Simulation summary

DFT (LDA) predicts that a two-dimensional structure of tungsten molybdenum oxide (WMoO<sub>6</sub>) (space group Pm, no. 6) (number of layers: 1) (remark: doubtful) has an ionization energy of 8.48 eV.
PW91 gives a two-dimensional structure of BAs (space group P3m1, no. 156) (4 layers thick) (remark: doubtful) an ionization energy of 4.84 eV.
DFT-PBE predicts that a (010)-oriented baddeleyite-type HfO<sub>2</sub> surface (5.2-Å-thick slab) has an ionization energy of 3.92 eV.
DFT-PBEsol predicts that a two-dimensional structure of AlGaSeS (remark: doubtful) has an ionization energy of 6.03 eV.
DFT-PBE predicts that a (11-20) slab of cadmium mercury beryllium telluride (CdHgBeTe<sub>3</sub>) (space group P3m1, no. 156) (8.9-Å-thick slab) has an ionization energy of 5.21 eV.
DFT-PBE predicts that a (010) slab of indium gallium aluminum arsenide (InGaAlAs<sub>3</sub>) (space group Imm2, no. 44) (8.3-Å-thick slab) has an ionization energy of 5.00 eV.
DFT-HSE06 gives a (11-20)-oriented InGa<sub>2</sub>AsSb<sub>2</sub> surface (space group P3m1, no. 156) (8.6-Å-thick slab) an ionization energy of 5.06 eV.
DFT (LDA) predicts that Si substituting for Ga in a sheet of GaTeCl (1 in 12) (remark: doubtful) has an ionization energy of 5.02 eV.
PBE+D4 predicts that the (110) surface of AlN (space group Fm-3m) (5.7 Å film) has an ionization energy of 4.60 eV. Experimentally, AlN (P63mc) has an ionisation energy of 9.5 eV (air-exposed epitaxial film, unchanged after sputter and anneal, synchrotron ARUPS).
revPBE gives a two-dimensional structure of zirconium sulfide (ZrS<sub>2</sub>) (biaxial strain ε<sub>∥</sub> = +1%) an ionization energy of 6.42 eV.
revPBE predicts that a two-dimensional structure of tetragonal PbO (2 layers thick) has an ionization energy of 4.16 eV.
DFT-PBEsol predicts that a two-dimensional structure of CrOBr has an ionization energy of 5.12 eV.
revPBE+D3(BJ) predicts that a (001)-oriented intermetallic ZnBi surface (space group Pbca, no. 61) (8.3-Å-thick slab) has an ionization energy of 3.97 eV.
DFT-PBE predicts that a (110)-oriented chalcopyrite AgGaS<sub>2</sub> surface (4.0-Å-thick slab) has an ionization energy of 6.26 eV.
DFT-PBEsol gives a (11-20)-oriented wurtzite BN surface (3.8-Å-thick slab) an ionization energy of 6.25 eV.
HSE06@PBE predicts that a two-dimensional structure of Sb<sub>2</sub>Te<sub>3</sub> (space group Pnma, no. 62) (3 layers thick) has an ionization energy of 4.59 eV.
PBE0@PBE predicts that a (11-20)-oriented InAl<sub>2</sub>BP<sub>4</sub> surface (space group P3m1, no. 156) (3.8-Å-thick slab) has an ionization energy of 5.88 eV.
HSE06@PBE gives a (11-20) slab of brizziite (NaSbO<sub>3</sub>) (5.3-Å-thick slab) an ionization energy of 8.06 eV.
WC gives a (010) slab of lanthanum scandium indium oxide (La<sub>2</sub>ScInO<sub>6</sub>) (space group P2<sub>1</sub>/c, no. 14) (5.9-Å-thick slab) an ionization energy of 5.26 eV.
DFT-PBE gives a sheet of GaBiSb6Se4Te8 (remark: doubtful) an ionization energy of 4.97 eV.
DFT (LDA) predicts that a (11-20) slab of lead tin sulfide (PbSnS<sub>2</sub>) (space group R-3m, no. 166) (4.2-Å-thick slab) has an ionization energy of 4.84 eV.
HSE06@PBE predicts that a two-dimensional structure of cadmium bromide (CdBr<sub>2</sub>) has an ionization energy of 8.03 eV.
PBE+D3(BJ) gives a two-dimensional structure of ZrNBr (space group Pmmn, no. 59) (3 layers thick) an ionization energy of 6.39 eV.
PBEsol+D3 predicts that a (010) slab of sodium zinc tin oxide (Na<sub>2</sub>ZnSnO<sub>4</sub>) (space group C2/m, no. 12) (6.3-Å-thick slab) has an ionization energy of 4.85 eV.